{"formula": "cinnabar (HgS)", "sg": "P3221, trigonal", "case": "1.5 GPa", "xc": "rev-vdW-DF2", "effective mass of electrons [m₀]": 0.75, "expt.": "HgS (sphalerite, F-43m) at ambient pressure: electron mass 0.045 m_e"}
{"formula": "V7Cu", "sg": "I4/mmm", "xc": "PBEsol", "average DOS within approximately ±0.2 eV of the Fermi level [states/eV per atom]": 1.187}
{"formula": "Ag7Ni2Sn2Sb", "sg": "P-3m1, trigonal", "case": "12 GPa", "xc": "PBEsol", "average DOS within approximately ±0.4 eV of the Fermi level [states/eV per atom]": 0.328}
{"formula": "Ag4Co", "sg": "Ibam, orthorhombic", "case": "+1.5% uniaxial deformation along [100], cell otherwise fixed", "xc": "EAM (force field)", "E(ε) − E(0) [meV atom⁻¹]": 1.347, "uniaxial normal stress (compression negative) [GPa]": 1.706}
{"formula": "MnGaSi", "sg": "Pnma, orthorhombic", "xc": "HSE06", "computed minimum vertical band gap [eV]": 1.985}
{"formula": "C6H2I2N2O", "sg": "P212121, orthorhombic", "xc": "r²SCAN+D3(BJ)", "remark": "doubtful", "lattice parameter a [Å]": 4.400, "b [Å]": 6.960, "cell parameter along the c axis [Å]": 27.31}
{"formula": "Mn2Ga2AlIn", "sg": "Pmm2, orthorhombic", "case": "ordered Pmm2 structure with 0% unlike-atom pairs", "xc": "r2SCAN", "remark": "doubtful", "energy relative to the Amm2 ordering [meV atom⁻¹]": -1.493}
{"formula": "CaFe2C2", "sg": "I4/mmm, tetragonal", "case": "2 GPa", "xc": "r²SCAN-L", "atomic volume [Å^3/atom]": 11.6}
{"formula": "Co4Ag3", "sg": "R-3m, rhombohedral", "case": "under uniaxial strain of -1.5% in the [11-20] direction", "xc": "EAM (force field)", "E(ε) − E(0) [meV atom⁻¹]": 1.457, "uniaxial normal stress (compression negative) [GPa]": -2.285}
{"formula": "C10F22", "sg": "P-1, triclinic", "xc": "HSE06+D3(BJ)", "computed minimum vertical band gap [eV]": 7.692}
{"formula": "Fe3PtPdNi7", "sg": "Fmmm, orthorhombic", "xc": "PBEsol", "lattice parameter a [Å]": 7.157, "b [Å]": 7.191, "cell parameter along the c axis [Å]": 21.40, "crystallographic density Dx [g/cm^3]": 10.61, "avg. NN distance rNN [Å]": 2.497}
{"formula": "La2CF2", "sg": "R-3m, rhombohedral", "xc": "evGW0@r²SCAN", "computed Eg [eV]": 1.56}
{"formula": "SrAuAs", "sg": "P-6m2, hexagonal", "xc": "PET-OMat-S (machine-learned potential)", "atomic volume [Å^3/atom]": 25.5}
{"formula": "KIrS2", "sg": "P63/mmc", "xc": "PBEsol", "computed Eg [eV]": 1.07}
{"formula": "WRu8", "sg": "I4/mmm", "xc": "PET-OMat-S (machine-learned potential)", "ΔEf [eV/atom]": 0.09}
{"formula": "MnTiBr6", "sg": "R-3", "xc": "SCAN", "magnetization M [Bohr magnetons per atom]": 0.62}
{"formula": "Cr3Si-type V3Pt", "xc": "PBEsol", "Poisson's ratio (Voigt–Reuss–Hill average)": 0.306, "longitudinal wave velocity of the polycrystalline aggregate [km s⁻¹]": 5.967, "transverse wave speed cT in a polycrystalline solid [km s⁻¹]": 3.154, "Debye temperature derived from elastic moduli [K]": 441.6}
{"formula": "K2NiF4-type Ca2SiO4", "sg": "I4/mmm, tetragonal", "case": "4 GPa", "xc": "PBEsol", "effective mass of electrons [m₀]": 0.60}
{"formula": "Hf3VC3N", "sg": "R3m, rhombohedral", "xc": "PBEsol+DMFT", "maximum dynamically screened moment of a d shell in the paramagnetic state [Bohr magnetons]": 0.158, "largest instantaneous d-electron local moment [Bohr magnetons]": 1.763, "m*/m_band": 1.172}
{"formula": "CB4Cl6O", "sg": "R3m, rhombohedral", "xc": "r²SCAN+D3(BJ)", "remark": "doubtful: two programs disagree under rVV10", "effective mass of electrons [m₀]": 2.29}
{"formula": "SrHgF4", "sg": "Cmcm, orthorhombic", "xc": "HSE06", "atomic volume [Å^3/atom]": 18.7}
{"formula": "ZrMoCN", "sg": "R3m, rhombohedral", "xc": "AM05", "computed Eg [eV]": 0.00}
{"formula": "In2AgSb", "sg": "Amm2, orthorhombic", "case": "fixed In2AuSb cell", "xc": "PBEsol", "remark": "doubtful", "average DOS within approximately ±0.2 eV of the Fermi level [states/eV per atom]": 0.352}
{"formula": "VMnGaC", "sg": "P-3m1, trigonal", "xc": "HSE06", "remark": "doubtful: it includes the strain energy of another functional's geometry", "ΔEf [eV/atom]": -0.24}
{"formula": "AuAg4CuSn4", "sg": "Pm", "case": "-2% biaxial strain in the (001) plane", "xc": "PBEsol", "E(ε) − E(0) [meV atom⁻¹]": 2.479, "average of the two in-plane principal stresses (tension taken as positive) [GPa]": -0.932}
{"formula": "MnFe3Co2", "sg": "Pm", "xc": "MEAM (force field)", "Voigt–Reuss–Hill shear modulus [GPa]": 56.73, "Hill-averaged Young's modulus [GPa]": 154.8, "Poisson's ratio (Voigt–Reuss–Hill average)": 0.364, "longitudinal wave velocity of the polycrystalline aggregate [km s⁻¹]": 5.708, "transverse wave speed cT in a polycrystalline solid [km s⁻¹]": 2.637, "Debye temperature derived from elastic moduli [K]": 391.3}
{"formula": "tetragonal TiRh", "xc": "r2SCAN", "average DOS within approximately ±0.2 eV of the Fermi level [states/eV per atom]": 1.151, "mean Fermi velocity ⟨vF⟩ [10⁵ m/s]": 3.662, "Voigt–Reuss–Hill shear modulus [GPa]": 53.29, "Hill-averaged Young's modulus [GPa]": 147.1, "elastic tensor component C11 [GPa]": 299.0, "elastic tensor component C12 [GPa]": 142.5}
{"formula": "YbI2", "sg": "Pnma, orthorhombic", "case": "fixed EuI2 cell", "xc": "PBEsol", "⟨dNN⟩ (Yb site, 7-fold coordination) [Å]": 3.241}
{"formula": "Hg4P2BrCl", "sg": "I-4", "xc": "HSE06", "computed Eg [eV]": 1.58}
{"formula": "W3MoO12", "sg": "I4mm, tetragonal", "case": "under uniaxial strain of +1.2% in the [100] direction", "xc": "HSE06", "computed Eg [eV]": 1.44}
{"formula": "Mg2Pb2Zn3S7", "sg": "Cm, monoclinic", "case": "fixed Mg2Cd2Zn3S7 cell", "xc": "GW (G0W0 from r²SCAN)", "computed minimum vertical band gap [eV]": 3.307}
{"formula": "Hf4CuNi3Ge8", "sg": "I-42m", "xc": "r2SCAN", "computed Eg [eV]": 0.00}